Q: What does PET-MAD-S 1.6 (machine-learned potential) give for gallium aluminum phosphide (GaAl4P5) [I-4]?
A: The bulk modulus K is 80 GPa.

Q: What does DFT-LDA give for the Mg-Ta-Cu compound MgTaCu2 [Fm-3m]?
A: The bulk modulus K is 159 GPa.

Task: estimate the DFT-LDA result for LiAlSi [F-43m].
Answer: bulk modulus K 69 GPa

Q: What does PET-OMAD-S (machine-learned potential) give for the K-Mg-Cd-Bi compound K2MgCdBi2 [P-4m2]?
A: The bulk modulus K is 20 GPa.

Q: What does PBEsol+SOC give for the Mg-Hf-Au-Zn compound MgHfAuZn [F-43m]?
A: The bulk modulus K is 118 GPa.

Task: estimate the DFT (PBEsol) result for the Mg-Co-Zn-In compound Mg2CoZn2In [C2/m].
Answer: bulk modulus K 86 GPa

Task: estimate the PET-OMat-S (machine-learned potential) result for rubidium sodium bromide (RbNaBr2) [R-3m].
Answer: bulk modulus K 15 GPa

Task: estimate the PET-OMAD-S (machine-learned potential) result for barium copper indium sulfide (BaCu2InS4) [I-42m].
Answer: bulk modulus K 60 GPa

Q: What does DFT (PBEsol) give for La3Fe6SiGe2 [C2/m] (remark: doubtful: it relaxed to a cell whose proportions differ from the given one's by over 8%)?
A: The bulk modulus K is 107 GPa.

Q: What does HSE06 hybrid DFT give for BaAuGe3 [I4mm]?
A: The bulk modulus K is 69 GPa.

Task: estimate the DFT (PBEsol) result for Sc2C3N6 [C2/m].
Answer: bulk modulus K 125 GPa

Q: What does DFT (PBEsol) give for Li2CaMgBr5Cl [P1]?
A: The bulk modulus K is 28 GPa.